DFT results

[DFT (r2SCAN)] copper(I) iodide (space group F-43m), in shear on (111) along [-1-12], other stresses relaxed: shear modulus (at small strain) = 11.5 GPa
[DFT (r2SCAN)] tungsten carbide (space group P-6m2), WC-type structure, in shear on (10-11) along [-12-10], other stresses relaxed: shear modulus (at small strain) = 274 GPa